Q: What does LAK on r2SCAN geometries give for an In atom (bonded to 5 O; 2.59 Å from the defect) at two interstitial H from a split H2 (charge 0; as one H on metal and a hydroxyl; the metals nearest to either H are Zn at 1.6 Å, Zn at 2.4 Å, Zn at 2.5 Å, In at 2.6 Å and In at 2.7 Å) in amorphous In-Zn oxide (In:Zn = 1:5) (remark: such values missed their lab check, which had only other elements; a learned potential made the glass; includes a lasting rearrangement of the glass)?
A: The quadrupole coupling C_Q of ¹¹⁵In is 252 MHz.